Computed values

According to r2SCAN meta-GGA, InAs:C (F-43m, N_C = 5.6×10²⁰ cm⁻³, 3.12% of As sites) (dopants: neutral and periodic, lattice: undoped r2SCAN+rVV10, site symmetry: -43m) (remark: not checked against measurements) has a mean NN distance d_NN of C of 2.235 Å, a shift of C away from its nominal lattice site of 0.00 Å and an average nearest-neighbor distance of the replaced atom in the undoped crystal of 2.634 Å.

According to r2SCAN meta-GGA, Ge (Fd-3m) with C on 1.56% of the Ge sites (6.8×10²⁰ cm⁻³) (periodic array of neutral dopants, at the undoped r2SCAN lattice, site symmetry -43m) (remark: not checked against measurements) has a mean NN distance d_NN of C of 2.122 Å, a shift of C away from its nominal lattice site of 0.00 Å and an average nearest-neighbor distance of the replaced atom in the undoped crystal of 2.458 Å.

At the r2SCAN meta-GGA level, the Fd-3m germanium host with carbon impurities at 3.12% occupancy of the Ge site (1.4×10²¹ cm⁻³) (periodic impurity array (q = 0), undoped r2SCAN latt. params., site sym. -43m) (remark: not checked against measurements) shows a mean NN distance d_NN of C of 2.118 Å, a shift of C away from its nominal lattice site of 0.00 Å and an average nearest-neighbor distance of the replaced atom in the undoped crystal of 2.458 Å.